{"compound": "the reaction Ni(EtCp)2* → Ni(EtCp)* + (EtCp)* on Al-terminated Ni2Al3(10-11)", "method": "rev-vdW-DF2", "remark": "this method puts whole depositions too far uphill", "reaction energy (each species adsorbed separately) [eV]": -3.23}
{"compound": "reaction Rh(EtCp)(chd)* + H* → Rh(chd)* + EtCpH* on Rh(211)", "system": "EtCpH: 1-ethylcyclopentadiene, chd: 1,3-cyclohexadiene", "method": "r2SCAN+rVV10//rev-vdW-DF2", "remark": "this method puts whole depositions too far uphill; an adsorbate's ring lies on the surface, and has nearly left its metal; the slab's lower magnetic state isn't used", "reaction energy (each species adsorbed separately) [eV]": -1.30}
{"compound": "bond-breaking step C2H5* → CH3* + CH2* on the Al/Cu-terminated (101) slab of θ-CuAl2", "method": "r2SCAN+rVV10//rev-vdW-DF2", "remark": "not checked against measurements", "reaction energy (each species adsorbed separately) [eV]": 0.29}
{"compound": "germanium (100) surface in the 2×1 reconstruction with one hydrogen atom at each end of every dimer", "system": "etch step (*Ge)2(*GeH)Ge• + F2(g) → (*Ge)2(*GeH)GeF + F(g) (the dangling bond taking F from F2), 1.28 nm² surface cell", "method": "HSE06-D3(BJ)//r2SCAN+rVV10 with a ωB97M-V cluster correction", "remark": "not checked against measurements; other bonds change too", "reaction energy (from the separated reactants to the separated products) [eV]": -3.31, "reaction energy (from the separated reactants to the adsorbed products, before desorption) [eV]": -6.61, "desorption energy of the gaseous product [eV]": 3.30}
{"compound": "clean β-Si3N4(10-10) surface", "system": "etch step F2(g) → 2 F (each on 1 Si), with the surface's N-Si and N-Si and N-Si parted (F2 breaking its F-F bond), 1.32 nm² surface cell", "method": "RPBE//r2SCAN+rVV10", "remark": "not checked against measurements", "reaction energy (from the separated reactants to the product) [eV]": -10.67}